Simulation summary

CrRh3Ir2 (space group P2_1/m)
functional: DFT-r2SCAN
plasma frequency: 5.43 eV
rms Fermi velocity: 4.15 ×10⁵ m/s
resistivity times mean free path: 7.65 ×10⁻¹⁶ Ω m²
lowest plasma frequency: 4.52 eV
highest plasma frequency: 6.08 eV
resistivity times mean free path along best axis: 6.35 ×10⁻¹⁶ Ω m²

SrAcGaS4 (space group P2_1/m)
functional: r2SCAN+rVV10 shifted to the HSE06 gap
refractive index at 589 nm (along b): 2.36
refractive index at 589 nm (at 47° from a): 2.38
refractive index at 589 nm (at 30° from c): 2.41

KNpH2Cl8 (space group P-1)
functional: r2SCAN+rVV10
electron mass within layers: 35 m_e
electron density of states mass: 16 m_e
effective density of conduction states at 300 K: 1.5e+21 per cm³
distance to the next conduction band of its spin: 0.03 eV
hole mass: 47 m_e
hole density of states mass: 13 m_e

K4NaPu3O12 (space group C2/m)
functional: r2SCAN+U
energy of formation: -2.46 eV/atom